- Cl-covered Si(100)-p(2×1) with all dimers doubly occupied (one Cl per dimer Si), surface Cl atom (bonded to Hf of the adsorbate; 2.7 Å above the adsorbate-free surface's top heavy atom) beside reacted HfBr4 (split into Br3ClHf (with Cl from the slab, with no bond to the surface) and Br (on Si)), surface coverage 0.85 nm⁻²: HSE06 ΔSCF on r2SCAN+rVV10 geometries (remark: its lab check passed, but had no case like this; other products may be lower) chlorine 2p3/2 ionisation energy referred to the adsorbate-free surface's vacuum level after calibration against a single measured line 204.81 eV
- clean NiSi(010) slab (Miller indices referred to the Pnma cell with b shortest), Cl atom (bonded to Si, and to Ni of the surface; one of 2 alike) of intact adsorbed SiMeCl3, surface coverage 0.89 nm⁻²: PBEsol ΔSCF on r2SCAN+rVV10 geometries (remark: its lab check passed, but had no case like this; the thin slab distorts; the surface is metastable, as it has a lower form; at best metastable, as a reacted form is lower) binding energy of the Cl 2p3/2 photoemission line (zero at the Fermi level, calibrated using one measured line) 198.50 eV
- OH-terminated α-cristobalite SiO2(101) bearing 4.9 single Si–OH groups per square nanometer, Cl atom (in Cl2H2NSi; bonded to Si; one of 2 alike) of the adsorbed product of the step O-SiCl3* + NH3 → O-SiCl2(NH2)* + HCl (earlier: SiCl4 binds at O-H and loses Cl as HCl), surface coverage 0.61 nm⁻²: PBEsol ΔSCF on r2SCAN+rVV10 geometries (remark: its lab check passed, but had no case like this; the product may have lower forms) chlorine 2p3/2 ionisation energy referred to the adsorbate-free surface's vacuum level after calibration against a single measured line 205.80 eV
- am-Al2O3 with a surface OH concentration of 7.2 per nm², Cl atom (bonded to Al of the surface) of reacted SiHCl3 (split into Cl2H2OSi (with OH from the slab, with no bond to the surface) and Cl (on Al)), surface coverage 0.90 nm⁻²: HSE06 ΔSCF on r2SCAN+rVV10 geometries (remark: its lab check passed, but had no case like this; one small patch, and a learned potential made the glass; the surface is metastable, as it has a lower form; other products may be lower) chlorine 2p3/2 ionisation energy referred to the adsorbate-free surface's vacuum level after calibration against a single measured line 203.40 eV
- bare (0001)-oriented slab of hexagonal La2O3, Cl atom (bonded to 3 La of the surface) of the adsorbed product of the step MoO2Cl2 → MoO2Cl* + Cl*, surface coverage 0.83 nm⁻²: HSE06 ΔSCF on r2SCAN+rVV10 geometries (remark: its lab check passed, but had no case like this; the product may have lower forms; a little less sure, as it converged slowly) chlorine 2p3/2 ionisation energy referred to the adsorbate-free surface's vacuum level after calibration against a single measured line 203.21 eV
- clean Cu(111) surface, Cl atom (bonded to 3 Cu of the surface; one of 2 alike) of reacted SO2Cl2 (split into O2S (on Cu) and 2 × Cl (on Cu)), surface coverage 1.14 nm⁻²: r2SCAN ΔSCF on r2SCAN+rVV10 geometries (remark: its lab check passed, but had no case like this; other products may be lower) binding energy of the Cl 2p3/2 photoemission line (zero at the Fermi level, calibrated using one measured line) 198.33 eV
- clean Si-Co-Si trilayer-terminated CoSi2(111), Cl atom (in Cl3Ti; bonded to Ti, and to Si of the surface; one of 2 alike) of reacted TiCl4 (split into Cl3Ti (on Co and Si) and Cl (on Co and Si)), surface coverage 0.91 nm⁻²: RPBE ΔSCF on r2SCAN+rVV10 geometries (remark: its lab check passed, but had no case like this; other products may be lower) binding energy of the Cl 2p3/2 photoemission line (zero at the Fermi level, calibrated using one measured line) 198.72 eV
- amorphous Si3N4 bearing 4.3 NH2 groups and 4.3 NH groups per square nanometer, Cl atom (bonded to Si; accepting 2 H bonds from N; one of 2 alike) of intact adsorbed SiCl4, surface coverage 0.86 nm⁻²: PBEsol ΔSCF on r2SCAN+rVV10 geometries (remark: its lab check passed, but had no case like this; one small patch, and a learned potential made the glass; the surface is metastable, as it has a lower form; a bond of the surface opens) chlorine 2p3/2 ionisation energy referred to the adsorbate-free surface's vacuum level after calibration against a single measured line 202.06 eV
- bare GaN(10-10), Cl atom (in C2H6ClSi; bonded to Si, and to Ga of the surface) of reacted SiMe3Cl (split into C2H6ClSi (on Ga and N) and CH3 (on Ga)), coverage 1.01 per nm²: r2SCAN ΔSCF on r2SCAN+rVV10 geometries (remark: its lab check passed, but had no case like this; other products may be lower) chlorine 2p3/2 ionisation energy referred to the adsorbate-free surface's vacuum level after calibration against a single measured line 205.26 eV
- bare (110) face of RuAl, Cl atom (bonded to Al and 2 Ru of the surface) of reacted MoOCl4 (split into Cl3MoO (on Al and Ru) and Cl (on Al and Ru)), surface coverage 1.00 nm⁻²: PBEsol ΔSCF on r2SCAN+rVV10 geometries (remark: its lab check passed, but had no case like this; other products may be lower) binding energy of the Cl 2p3/2 photoemission line (zero at the Fermi level, calibrated using one measured line) 198.82 eV
- bare NiAl(110), Cl atom (bonded to Al and 2 Ni of the surface) of reacted WCl6 (split into Cl4W (on Al and Ni) and 2 × Cl (on Al and Ni)), coverage 1.08 per nm²: r2SCAN ΔSCF on r2SCAN+rVV10 geometries (remark: its lab check passed, but had no case like this; other products may be lower) binding energy of the Cl 2p3/2 photoemission line (zero at the Fermi level, calibrated using one measured line) 198.99 eV
- bare (100) face of MgO, Cl atom (bonded to Mo) of intact adsorbed MoO2Cl2, surface coverage 0.71 nm⁻²: HSE06 ΔSCF on r2SCAN+rVV10 geometries (remark: its lab check passed, but had no case like this; a bond of the surface opens; less sure, as electrons probably drifted into a level that the hole pulls down) chlorine 2p3/2 ionisation energy referred to the adsorbate-free surface's vacuum level after calibration against a single measured line 203.27 eV
- clean Rh(111) surface, Cl atom (bonded to B, and to Rh of the surface; one of 3 alike) of intact adsorbed BCl3, surface coverage 1.01 nm⁻²: PBEsol ΔSCF on r2SCAN+rVV10 geometries (remark: its lab check passed, but had no case like this; at best metastable, as a reacted form is lower) binding energy of the Cl 2p3/2 photoemission line (zero at the Fermi level, calibrated using one measured line) 199.06 eV
- clean Ru(0001) surface, Cl atom (in AlCl2; bonded to Al) of reacted AlCl3 (split into AlCl2 (on Ru) and Cl (on Ru)), surface coverage 0.99 nm⁻²: r2SCAN ΔSCF on r2SCAN+rVV10 geometries (remark: its lab check passed, but had no case like this; other products may be lower) binding energy of the Cl 2p3/2 photoemission line (zero at the Fermi level, calibrated using one measured line) 198.34 eV
- clean Ir(111) surface, Cl atom (bonded to B) of intact adsorbed BCl3, surface coverage 0.98 nm⁻²: r2SCAN ΔSCF on r2SCAN+rVV10 geometries (remark: its lab check passed, but had no case like this; at best metastable, as a reacted form is lower) binding energy of the Cl 2p3/2 photoemission line (zero at the Fermi level, calibrated using one measured line) 198.47 eV
- (100)-oriented Si0.5Ge0.5 in the 2×1 dimer reconstruction with one chemisorbed H at every dimer atom, Cl atom (bonded to Si of the surface) of reacted ClF3 (split into Cl (on Si) and 3 × F (on Si)), surface coverage 0.82 nm⁻²: PBEsol ΔSCF on r2SCAN+rVV10 geometries (remark: one random arrangement of the alloy; other products may be lower) chlorine 2p3/2 ionisation energy referred to the adsorbate-free surface's vacuum level after calibration against a single measured line 203.73 eV
- clean a-InGaZnO4 slab, Cl atom (bonded to O and Zn of the surface) of reacted Cl2 (split into Cl (on Zn) and Cl (on O and Zn)), surface coverage 0.86 nm⁻²: HSE06 ΔSCF on r2SCAN+rVV10 geometries (remark: its lab check passed, but had no case like this; one small patch, and a learned potential made the glass; other products may be lower; less sure, as electrons probably drifted into a level that the hole pulls down) chlorine 2p3/2 ionisation energy referred to the adsorbate-free surface's vacuum level after calibration against a single measured line 207.43 eV
- clean monoclinic HfO2(001) surface, Cl atom (bonded to Hf of the surface; accepting an H bond from O) of reacted HCl (split into Cl (on Hf) and H (on O)), surface coverage 0.95 nm⁻²: PBEsol ΔSCF on r2SCAN+rVV10 geometries (remark: its lab check passed, but had no case like this; the surface is metastable, as it has a lower form; other products may be lower) chlorine 2p3/2 ionisation energy referred to the adsorbate-free surface's vacuum level after calibration against a single measured line 204.46 eV
- gaseous dichlorodioxochromium (CrO2Cl2), Cl atom (bonded to Cr; one of 2 alike), isolated molecule: RPBE ΔSCF on r2SCAN+rVV10 geometries Cl 2p3/2 core-electron binding energy (CEBE) relative to vacuum after calibration to a single measured line 206.37 eV, Cl 2p3/2 XPS chemical shift referenced to the Cl atom bonded to H in the free HCl molecule -1.02 eV
- clean monoclinic ZrO2(-111) surface, Cl atom (in Cl3Hf; bonded to Hf, and to Zr of the surface; Cl-Hf 2.52 Å, Cl-surface Zr 2.73 Å) of the adsorbed product of the step HfCl4 → HfCl3* + Cl*, surface coverage 0.75 nm⁻²: HSE06 ΔSCF on r2SCAN+rVV10 geometries (remark: its lab check passed, but had no case like this; the product may have lower forms) chlorine 2p3/2 ionisation energy referred to the adsorbate-free surface's vacuum level after calibration against a single measured line 203.81 eV
- clean Al(111) surface, Cl atom (bonded to B) of intact adsorbed BCl3, surface coverage 0.91 nm⁻²: PBEsol ΔSCF on r2SCAN+rVV10 geometries (remark: its lab check passed, but had no case like this) binding energy of the Cl 2p3/2 photoemission line (zero at the Fermi level, calibrated using one measured line) 199.27 eV
- clean Mo(110) surface, Cl atom (in Cl3Mo; bonded to Mo, and to 2 Mo of the surface) of the adsorbed product of the step MoCl4* → MoCl3* + Cl* (earlier: MoCl5 dissociates at its bond to Cl), surface coverage 0.89 nm⁻²: RPBE ΔSCF on r2SCAN+rVV10 geometries (remark: its lab check passed, but had no case like this; the product may have lower forms) binding energy of the Cl 2p3/2 photoemission line (zero at the Fermi level, calibrated using one measured line) 199.19 eV
- bare (100) face of TiN, Cl atom (bonded to Si, and to Ti of the surface; Cl-Si 2.39 Å, Cl-surface Ti 2.50 Å; one of 2 alike) of intact adsorbed Si(nPr)Cl3, surface coverage 0.86 nm⁻²: r2SCAN ΔSCF on r2SCAN+rVV10 geometries (remark: its lab check passed, but had no case like this; at best metastable, as a reacted form is lower; a bond of the surface opens) binding energy of the Cl 2p3/2 photoemission line (zero at the Fermi level, calibrated using one measured line) 199.44 eV
- bare (10-10) face of AlN, Cl atom (bonded to Al of the surface) of reacted BCl3 (split into BCl2 (on Al and N) and Cl (on Al)), surface coverage 1.08 nm⁻²: PBEsol ΔSCF on r2SCAN+rVV10 geometries (remark: its lab check passed, but had no case like this; other products may be lower) chlorine 2p3/2 ionisation energy referred to the adsorbate-free surface's vacuum level after calibration against a single measured line 203.02 eV
- bare (101) surface of anatase TiO2, Cl atom (in Cl3Hf; bonded to Hf, and to Ti of the surface; one of 2 alike) of the adsorbed product of the step HfCl4 → HfCl3* + Cl*, surface coverage 0.86 nm⁻²: r2SCAN ΔSCF on r2SCAN+rVV10 geometries (remark: its lab check passed, but had no case like this; the product may have lower forms) chlorine 2p3/2 ionisation energy referred to the adsorbate-free surface's vacuum level after calibration against a single measured line 203.73 eV
- TaN(100) (cubic, clean, distorted), Cl atom (bonded to Mo, and to Ta of the surface; one of 2 alike) of intact adsorbed MoO2Cl2, surface coverage 0.65 nm⁻²: r2SCAN ΔSCF on r2SCAN+rVV10 geometries (remark: its lab check passed, but had no case like this; the thin slab distorts; the surface is metastable, as it has a lower form; the slab is probably too thin, so it may be 0.4 eV off) binding energy of the Cl 2p3/2 photoemission line (zero at the Fermi level, calibrated using one measured line) 199.22 eV